DFT (r2SCAN) predicts that HfNiZn2 (space group Cmcm) has a main component Vzz of the EFG tensor at Hf of 13.2 ×10²¹ V/m², an EFG asymmetry parameter η at the Hf site of 0.41, a Hf quadrupolar coupling constant CQ (absolute value) of 1079 MHz, a highest nuclear quadrupole resonance frequency of hafnium of 227 MHz, a main component Vzz of the EFG tensor at Ni of 3.19 ×10²¹ V/m² and an EFG asymmetry parameter η at the Ni site of 0.34.